At the PBEsol+SOC level, WFe2Ni (P4/mmm) (+1.6% biaxial strain in the (001) plane, other dimensions held) shows an average DOS within approximately ±0.2 eV of the Fermi level of 0.835 states/eV per atom, a largest local spin magnetic moment μ_spin of 1.087 Bohr magnetons and a largest single-atom μ_orb (magnitude) of 0.039 Bohr magnetons.